Computed values

* NaIrS2 (R-3m, No. 166): r2SCAN meta-GGA ρ 6.543 g cm⁻³, mean nearest-neighbour distance 2.516 Å, lattice parameter along the a axis 3.651 Å, length of lattice vector c 18.43 Å, ⟨d⟩ from the Na site to its 6 NNs 2.844 Å
* NaSrP (F-43m, No. 216): r2SCAN meta-GGA ρ 2.701 g cm⁻³, mean nearest-neighbour distance 3.046 Å, lattice parameter along the a axis 7.035 Å, ⟨d⟩ from the P site to its 8 NNs 3.046 Å
* HfMoPt4 (Pmmm, No. 47): r2SCAN meta-GGA ρ 18.34 g cm⁻³, mean nearest-neighbour distance 2.771 Å, lattice parameter along the a axis 2.886 Å, b-axis lattice constant 3.870 Å, length of lattice vector c 8.551 Å, ⟨d⟩ from the Hf site to its 12 NNs 2.842 Å
* PdAu5 (Cmmm, No. 65): r2SCAN meta-GGA ρ 17.71 g cm⁻³, mean nearest-neighbour distance 2.853 Å, lattice parameter along the a axis 4.148 Å, b-axis lattice constant 12.06 Å, length of lattice vector c 4.093 Å, ⟨d⟩ from the Pd site to its 12 NNs 2.880 Å
* InGaBSb3 (Cm, No. 8): r2SCAN meta-GGA ρ 5.816 g cm⁻³, mean nearest-neighbour distance 2.450 Å, lattice parameter along the a axis 14.02 Å, b-axis lattice constant 4.174 Å, length of lattice vector c 6.068 Å, conventional unit-cell parameter β 115.6 °
* Ti6InSn (P-6m2, No. 187): r2SCAN meta-GGA ρ 6.040 g cm⁻³, mean nearest-neighbour distance 2.921 Å, lattice parameter along the a axis 5.892 Å, length of lattice vector c 4.761 Å, ⟨d⟩ from the Sn site to its 12 NNs 2.939 Å
* In4NAs2Bi (I-4): r2SCAN meta-GGA ρ 6.489 g cm⁻³, mean nearest-neighbour distance 2.412 Å, lattice parameter along the a axis 5.998 Å, length of lattice vector c 11.84 Å, mean radius of the first coordination shell around the indium site 2.219 Å
* Y4PbGe7 (Cm, No. 8): r2SCAN meta-GGA ρ 6.580 g cm⁻³, mean nearest-neighbour distance 2.785 Å, lattice parameter along the a axis 8.073 Å, b-axis lattice constant 7.968 Å, length of lattice vector c 8.644 Å, conventional unit-cell parameter β 103.5 °